Calculated properties

With GAM, we obtain for rhombohedral CoPt₃Ni₃ (R3m) a calculated band gap of 0.00 eV.
Calculations on monoclinic Hf₄ZrC₂N₃ (C2/m) with HSE12 yield a D(E) averaged from about 0.2 eV below to about 0.2 eV above EF of 0.181 states/eV per atom.